Calculated properties

| compound | space group | method | average atomic basin volume of barium from Bader analysis [Å3] | average atomic basin volume of copper from Bader analysis [Å3] | average atomic basin volume of sulfur from Bader analysis [Å3] |
|---|---|---|---|---|---|
| cubic BaCu3S3 | Pm-3n | r2SCAN | 26.9 | 13.3 | 22.8 |